According to GAM, TiRuPtAl [P4mm] has a near-Fermi-level density of states (DOS, window half-width ≈ 0.4 eV) of 0.641 states/eV per atom.

At the revTPSS level, a neutral Ne interstitial in Hf3N [P6322] (24-atom cell) (remark: doubtful: the average over energy may be far from the value at the Fermi level itself, and can even change the other way) shows a near-Fermi-level density of states (DOS, window half-width ≈ 0.4 eV) of 0.488 states/eV per atom.

At the DFT-LDA level, neutral Al on the Ni site (AlNi) in MgPtNiAl [F-43m] (32-atom supercell) shows a near-Fermi-level density of states (DOS, window half-width ≈ 0.4 eV) of 0.418 states/eV per atom.

According to HSE, Ag on the Pt site (AgPt) in La4Pt [I4/m] (1 out of 5) has a near-Fermi-level density of states (DOS, window half-width ≈ 0.4 eV) of 1.060 states/eV per atom.

According to vdW-DF2, Se substituting for S (site 2 of 8) in TiMo2VS8 [P3m1] (1 in 24) has a near-Fermi-level density of states (DOS, window half-width ≈ 0.4 eV) of 0.280 states/eV per atom, an electron spin polarization in an energy window around EF of -18.96 %, a net spin magnetic moment per cell of 2.798 μB and a largest atomic spin magnetic moment of 0.940 μB.

According to r2SCAN+SOC, a neutral Au vacancy (VAu) in La5Ru2Au [Fmmm] (32-atom supercell) has a near-Fermi-level density of states (DOS, window half-width ≈ 0.4 eV) of 0.882 states/eV per atom.

According to GGA-PBEsol, Ga substituting for Si in HfRu2Si2 [I4/mmm] (1 in 10) has a near-Fermi-level density of states (DOS, window half-width ≈ 0.4 eV) of 0.429 states/eV per atom.

At the rev-vdW-DF2 level, IrPt2Ni3Al6 [P4mm] shows a near-Fermi-level density of states (DOS, window half-width ≈ 0.4 eV) of 0.388 states/eV per atom.

At the r²SCAN level, Hf on the La site (HfLa) (8-fold site) in La4CuO7 [C2/m] (25% Hf doping) shows a near-Fermi-level density of states (DOS, window half-width ≈ 0.4 eV) of 0.000 states/eV per atom.

At the HSE level, Cr on the Mn site (CrMn) in MnGa4 [R-3m] (1 out of 6) shows a near-Fermi-level density of states (DOS, window half-width ≈ 0.4 eV) of 0.206 states/eV per atom, an electron spin polarization in an energy window around EF of 1.82 %, a net spin magnetic moment per cell of 0.154 μB and a largest atomic spin magnetic moment of 2.593 μB.

According to r²SCAN, neutral Ru on the Ir site (RuIr) in W3Mo3RuIr [R3] (32-atom supercell) has a near-Fermi-level density of states (DOS, window half-width ≈ 0.4 eV) of 0.955 states/eV per atom.

According to DFT-LDA, Al on the Ga site (AlGa) in Mg3Ga [Pmmn] (1 out of 8) (remark: doubtful) has a near-Fermi-level density of states (DOS, window half-width ≈ 0.4 eV) of 0.389 states/eV per atom.

According to GGA-PBEsol, Zn on the Al site (ZnAl) in Ti3Al [I4/mmm] (1 out of 9) has a near-Fermi-level density of states (DOS, window half-width ≈ 0.4 eV) of 1.069 states/eV per atom.

According to SG4, neutral Hf on the Pd site (HfPd) (14-fold site) in Hf3Pd4 [R-3] (28-atom supercell) has a near-Fermi-level density of states (DOS, window half-width ≈ 0.4 eV) of 0.806 states/eV per atom.

At the SG4 level, Fe on the Pt site (FePt) in Pt6Ga8Ge [R-3] (1 out of 12) shows a near-Fermi-level density of states (DOS, window half-width ≈ 0.4 eV) of 0.263 states/eV per atom.

According to r²SCAN, Hf on the Fe site (HfFe) in FePt3 [P4/mmm] (1 out of 8) has a near-Fermi-level density of states (DOS, window half-width ≈ 0.4 eV) of 0.678 states/eV per atom, an electron spin polarization in an energy window around EF of -2.18 %, a net spin magnetic moment per cell of 5.272 μB and a largest atomic spin magnetic moment of 3.644 μB.